Calculated properties

Compound & Functional & Plasmonic quality −ε1/ε2 at 350 nm & Reflectance at 350 nm [%] & Contrast of the reflectance between polarisations at 350 nm [points] \\
\hline
zinc-blende mercury telluride & r²SCAN+rVV10 & 0.00 & 30 & 0 \\